Calculated properties

1. Sc4Pt3Ga [R-3m], In-for-Ga substitution (In_{Ga}), 1 out of 4: r2SCAN+SOC density of states within about 0.4 eV of the Fermi energy 0.570 states/eV per atom
2. La3Co7Ga2 [C2/m]: r²SCAN density of states within about 0.4 eV of the Fermi energy 0.866 states/eV per atom, spin polarization near the Fermi level -50.00 %, largest atomic spin magnetic moment 1.607 μB
3. Nb5S2 [I4/mmm]: GFN1-xTB (tight binding) density of states within about 0.4 eV of the Fermi energy 1.659 states/eV per atom
4. Ag2CuSnS4 [I-4], In-for-Sn substitution (In_{Sn}), 1 out of 4: HSE density of states within about 0.4 eV of the Fermi energy 0.521 states/eV per atom
5. Cu3Au-type CrPt3, Re-for-Cr substitution (Re_{Cr}), 1 out of 8: GGA-PBEsol density of states within about 0.4 eV of the Fermi energy 1.048 states/eV per atom, spin polarization near the Fermi level 53.26 %, total magnetic moment per cell 20.7 μB, largest atomic spin magnetic moment 2.890 μB
6. Sr2RhPtN [P4/mmm], O-for-N substitution (O_{N}), 1 out of 6: GGA-PBEsol density of states within about 0.4 eV of the Fermi energy 0.366 states/eV per atom
7. AuSn3Sb2 [I4/mmm], In-for-Sn substitution (In_{Sn}) (next to 4 Au and 2 Sb), 1 out of 15: HSE density of states within about 0.4 eV of the Fermi energy 0.403 states/eV per atom
8. YNi3Si2 [P63/mmc], neutral missing Y atom (v_{Y}), 36-atom supercell: TPSS density of states within about 0.4 eV of the Fermi energy 0.585 states/eV per atom
9. Ge2SbS3 [P21/m]: DFT-LDA density of states within about 0.4 eV of the Fermi energy 0.200 states/eV per atom
10. MgLaNi4 [F-43m], Cd-for-Mg substitution (Cd_{Mg}), 1 out of 4: r²SCAN density of states within about 0.4 eV of the Fermi energy 0.820 states/eV per atom
11. Al9Ni4Pt2 [R3]: GAM density of states within about 0.4 eV of the Fermi energy 0.283 states/eV per atom, mixing enthalpy with respect to P-3m1 Al3Ni2 and P-3m1 Al3Pt2 11.71 meV atom⁻¹
12. MnAsSe4 [P-1]: DFT-LDA density of states within about 0.4 eV of the Fermi energy 0.402 states/eV per atom, spin polarization near the Fermi level 0.41 %, largest atomic spin magnetic moment 2.750 μB